crystal; symmetry; case; functional; remark; result; observed
MoW3O12; Pm; -; HSE06; -; "a-axis length 3.923 Å; b 7.390 Å; length of lattice vector c 7.680 Å; density ρ 6.261 g/cm^3; mean distance to the closest neighbouring atom 1.776 Å; β (conventional cell) 90.00 deg"; -
CaMg5N2Bi2; I4/mmm; -; PBEsol; -; formation energy -0.68 eV/atom; -
Li3PSe4 (lithium tetraselenophosphate); P-43m; -; B1WC; -; calculated Eg (direct) 3.342 eV; -
In2TiO5 (indium titanate); Cmcm; -; r²SCAN; -; "min. optical phonon freq. at Γ (imag. as negative) 90.04 cm⁻¹; lattice thermal conductivity at 300 K, averaged over x, y and z 5.412 W m-1 K-1; lattice thermal conductivity (κxx + κyy + κzz)/3 at 300 K with one isotope per element 5.416 W m-1 K-1"; -
AgAlTe2 (silver aluminium telluride); R-3m; -; HSE06; -; calculated Eg (direct) 1.516 eV; AgAlTe2 (chalcopyrite, I-42d): band gap 2.35 eV
Al5N4Sb; I-4m2; -; PET-OMat-S (machine-learned potential); without LO-TO splitting; highest-frequency Γ mode without LO–TO splitting 795 cm⁻¹; -
K5NaO2Po; P4/mmm; -; DD-RSH-CAM; -; calculated electronic band gap 2.60 eV; -
Li2SiN2; I4/mmm; on the lattice of Li2CN2; AM05; -; calculated Eg (direct) 1.669 eV; -
CrIr3; Pm-3m; -0.75% biaxial strain in the (110) plane; r²SCAN; -; V/N 13.6 A^3/atom; -
In3Al2AsSb4; R3m; at 1 GPa; r²SCAN; -; V/N 30.9 A^3/atom; -
chalcopyrite cadmium tin arsenide; -; +2% uniaxial strain along [110]; r²SCAN; -; "total energy per atom referenced to zero strain 2.344 meV per atom; σ_uniaxial (tensile > 0) 1.317 GPa"; -
GaAlBP3; P3m1; -; PBEsol; -; min. optical phonon freq. at Γ (imag. as negative) 80.16 cm⁻¹; -
Fe5Pb; P-3m1; -; optB88-vdW; -; calculated electronic band gap 0.00 eV; -
HfSi2C3; Pmm2; -; LAK; -; calculated electronic band gap 0.81 eV; -
Al3PAsSb; Cm; -; PBEsol; doubtful; effective mass of electrons 0.33 m_e; -
GeBi2S4; R-3m; -; LDA; -; calculated electronic band gap 0.64 eV; -
CrCuSe4; P2/m; -; MACE-MPA-0 (machine-learned potential); -; "Hill-averaged shear modulus GH 19.28 GPa; Young's modulus E in the Hill approximation 49.28 GPa; highest zone-center phonon frequency of the computed cell 228.4 cm⁻¹; isotropic Poisson ratio (VRH) 0.278; polycrystalline longitudinal sound velocity 3.394 km s⁻¹; speed of sound (shear waves, polycrystal) 1.883 km s⁻¹"; -
Sc3ZnC; P63/m; -; vdW-DF3-opt1; -; calculated electronic band gap 0.00 eV; -
rutile stannic oxide; P42/mnm; -1% biaxial strain in the (110) plane; HSE06; -; calculated Eg (direct) 3.013 eV; unstrained SnO2 (rutile, P42/mnm): band gap 3.7 eV (0 K)
LuAl; Pm-3m; -; LDA; -; incompressibility 78 GPa; -
GaAl5N4P2; P3m1; at 1.5 GPa; PET-OMAD-S (machine-learned potential); -; V/N 13.1 A^3/atom; -
Ag2ZnGeS3Te; Cm; -; MACE-MPA-0+D3(BJ) (machine-learned potential); without LO-TO splitting; highest-frequency Γ mode without LO–TO splitting 334 cm⁻¹; -
Ti6PtAl; Pm-3; -; HSE12s; -; V/N 16.2 A^3/atom; -
MgBe2Zn2Se5; R3m; -; HSE06; -; calculated electronic band gap 3.11 eV; -
ZnTe (zinc telluride); P6422; -; PET-OMAD-S (machine-learned potential); -; energy relative to zinc blende 125.4 meV per atom; -
Pt2ZrS3Se3; P3m1; at 2 GPa; optB86b-vdW; -; V/N 20.0 A^3/atom; -
AuMgCuZn; F-43m; -; PBEsol; -; calculated electronic band gap 0.00 eV; -
RbScZnBr6; P312; -; PBEsol; without LO-TO splitting; highest-frequency Γ mode without LO–TO splitting 262 cm⁻¹; -
AgIn2SnBi; P3m1; -; MACE-MPA-0 (machine-learned potential); -; V/N 28.7 A^3/atom; -
CuBiS2; Pnma; -1.6% uniaxial strain along [001]; sX-LDA; -; calculated Eg (direct) 1.407 eV; unstrained CuBiS2 (Pnma): band gap 1.65 eV (approximate value)
YTiRu2; P4/mmm; -; PBEsol; -; "min. optical phonon freq. at Γ (imag. as negative) 116.2 cm⁻¹; phonon-induced electrical resistivity parallel to the basal plane at 300 K 5.677 μΩ cm; c-axis electron-phonon resistivity at 300 K 6.547 μΩ cm; electron-phonon coupling constant λ 0.164; average distance an electron travels between collisions at 300 K 20.06 nm"; -
YZnPO; R-3m; +6.75% shear strain between [1-100] and [11-20]; HISS; -; "calculated Eg (direct) 2.124 eV; total energy per atom referenced to zero strain 15.51 meV per atom; σ_shear 4.484 GPa"; -